Simulation summary

| Crystal | Symmetry | Method | Remark | Total magnetic moment per atom [μB per atom] |
|---|---|---|---|---|
| AlTh | Cmcm, no. 63 | r2SCAN meta-GGA | the magnetic order is undecided | 0.23 |